DFT results

## Ra2EuSbO6 (space group Fm-3m)
r²SCAN results
saturation magnetisation μ_0M_s: 0.44 T

## PbTiS2 (space group R-3m)
r²SCAN results
saturation magnetisation μ_0M_s: 0.063 T
electron spin polarisation at εF: 24 %

## Li3Y2PuS6 (space group C2/m)
r²SCAN results
saturation magnetisation μ_0M_s: 0.23 T

## Sr-Sn-Bi compound Sr4SnBi (space group P4/mmm, No. 123)
r²SCAN results
saturation magnetisation μ_0M_s: 0.033 T
electron spin polarisation at εF: 8 %

## Ce2NiSe4 (cerium nickel selenide) (space group P21/m, No. 11)
r²SCAN results
saturation magnetisation μ_0M_s: 0.090 T
electron spin polarisation at εF: 77 %

## Sr6Ni2RuO12 (strontium nickel ruthenium oxide) (space group C2/m, No. 12)
r²SCAN+U results
saturation magnetisation μ_0M_s: 0.17 T
electron spin polarisation at εF: 100 %

## Rb2CdU2Se6 (rubidium cadmium uranium selenide) (space group C2/m, No. 12)
r²SCAN+rVV10 results
saturation magnetisation μ_0M_s: 0.13 T
electron spin polarisation at εF: 100 %

## Sc-Mg compound ScMg2 (space group P6/mmm, No. 191)
r²SCAN results
saturation magnetisation μ_0M_s: 0.094 T
electron spin polarisation at εF: -3 %

## CoRh2GeO6 (space group R3, No. 146)
r²SCAN+U results
saturation magnetisation μ_0M_s: 0.34 T

## Fe-Ir-Al compound Fe3IrAl4 (space group Pmmm, No. 47)
r²SCAN results
saturation magnetisation μ_0M_s: 0.20 T
electron spin polarisation at εF: -18 %

## CuMn4AlSe8 (copper manganese aluminum selenide) (space group F-43m, No. 216)
r²SCAN results
saturation magnetisation μ_0M_s: 0.63 T
electron spin polarisation at εF: 100 %

## CsReCl6 (cesium rhenium chloride) (space group R-3, No. 148)
r²SCAN+rVV10 results
saturation magnetisation μ_0M_s: 0.11 T
electron spin polarisation at εF: 100 %

## η-Nb3Fe3N (space group Fd-3m, No. 227)
r²SCAN results
saturation magnetisation μ_0M_s: 0.87 T
electron spin polarisation at εF: 89 %

## NbFe4Pt (space group F-43m)
r²SCAN results
saturation magnetisation μ_0M_s: 1.36 T
electron spin polarisation at εF: 2 %

## Ca6AlSb2 (space group P-62m)
r²SCAN+rVV10 results
saturation magnetisation μ_0M_s: 0.040 T
electron spin polarisation at εF: 90 %

## Ca-Y compound CaY3 (space group P-6m2, No. 187)
r²SCAN results
saturation magnetisation μ_0M_s: 0.020 T
electron spin polarisation at εF: -20 %

## Na2CaPuBr8 (sodium calcium plutonium bromide) (space group P2/m, No. 10)
r²SCAN+U results
saturation magnetisation μ_0M_s: 0.12 T

## K11Mn4O16 (potassium manganese oxide) (space group I-42m, No. 121)
r²SCAN+U results
saturation magnetisation μ_0M_s: 0.15 T
electron spin polarisation at εF: 100 %

## YMn2B2 (yttrium manganese boride) (space group C2/c, No. 15)
r²SCAN results
saturation magnetisation μ_0M_s: 0.91 T
electron spin polarisation at εF: -21 %

## Zr-Cu-Zn compound Zr4Cu3Zn (space group P4/mmm, No. 123)
r²SCAN results
saturation magnetisation μ_0M_s: 0.23 T
electron spin polarisation at εF: -40 %

## Hf2MnFe (space group Fm-3m)
r²SCAN results
saturation magnetisation μ_0M_s: 0.63 T
electron spin polarisation at εF: -36 %

## Y-Mg-Ag compound Y3Mg2Ag (space group P4/mmm, No. 123)
r²SCAN results
saturation magnetisation μ_0M_s: 0.018 T
electron spin polarisation at εF: -6 %

## Mn-Ru-Zn compound MnRuZn2 (space group P4/mmm, No. 123)
r²SCAN results
saturation magnetisation μ_0M_s: 0.97 T
electron spin polarisation at εF: 28 %

## Sc3RhO (scandium rhodium oxide) (space group I4/mcm, No. 140)
r²SCAN results
saturation magnetisation μ_0M_s: 0.14 T
electron spin polarisation at εF: 8 %

## Zr-Cr-Pd compound Zr2CrPd (space group P4/mmm, No. 123)
r²SCAN results
saturation magnetisation μ_0M_s: 0.20 T
electron spin polarisation at εF: -13 %

## BaRhO3 (space group R-3m)
r²SCAN results
saturation magnetisation μ_0M_s: 0.17 T
electron spin polarisation at εF: -100 %

## Cs2LiPuCl6 (cesium lithium plutonium chloride) (space group Fm-3m, No. 225)
r²SCAN+rVV10 results
saturation magnetisation μ_0M_s: 0.20 T

## Ni-Pt compound Ni4Pt (space group Imma, No. 74)
r²SCAN results
saturation magnetisation μ_0M_s: 0.69 T
electron spin polarisation at εF: -78 %

## Pd-Pt-Au compound Pd7PtAu4 (space group P-1, No. 2)
r²SCAN results
saturation magnetisation μ_0M_s: 0.080 T
electron spin polarisation at εF: -33 %

## Y6RuBi2 (space group P-62m)
r²SCAN+rVV10 results
saturation magnetisation μ_0M_s: 0.13 T
electron spin polarisation at εF: 24 %

## SrFe3O(PO4)3 (space group P21/m, No. 11)
r²SCAN+U results
saturation magnetisation μ_0M_s: 0.24 T

## CsCo2PdCl8 (cesium cobalt palladium chloride) (space group R-3, No. 148)
r²SCAN+U+rVV10 results
saturation magnetisation μ_0M_s: 0.19 T